Simulation summary

formula & space group & method & D$_{calc}$ [g/cm³] & average distance from each atom to its closest neighbor [Å] & cell length a [Å] & c [Å] & average distance from the Pb site to its 12 nearest neighbors [Å] \\
\hline
Ti$_2$CuPb & P4/mmm & r2SCAN & 8.912 & 2.852 & 4.033 & 4.198 & 2.891 \\